HISS gives a near-interface V_O–Cl complex for HfO$_2$/SiO$_2$ on Si(001) (0.1 Å inside the amorphous SiO$_2$ layer from interface 1, the top (001) Si face) (remark: one site in one model; the passivant doesn't stay bonded at the defect; its depth differs with its charge; not checked against measurements) a passivation energy E$_{pass}$ vs. molecular Cl$_2$ (E$_F$ = E$_v$ + E$_g$/2 of Si, exothermic if negative) of -2.67 eV and a reaction energy for passivation by HCl with release of 1/2 H$_2$ (E$_F$ at Si mid-gap, negative = exothermic) of -1.65 eV.